Calculated properties

crystal & case & method & remark & result \\
\hline
AlN (wurtzite), Zn content 4.17% and Ge content 4.17% of cation sites & zero external stress, random alloy modelled by one Al$_{44}$Zn$_{2}$Ge$_{2}$N$_{48}$ SQS & HSE06 hybrid DFT & not checked against measurements & unit-cell parameter a 3.111 Å; c-axis lattice constant 4.989 Å \\
polar orthorhombic (Pca21) ZrO2 with Mg on 3.12% of the cation sites and compensating vacancies on 1.56% of the O sites & (001) film at -3% biaxial strain, one quasi-random Zr31MgO63 cell & GGA-PBEsol & not checked against measurements & unit-cell parameter a 5.090 Å; unit-cell edge b 4.897 Å; c-axis lattice constant 5.190 Å \\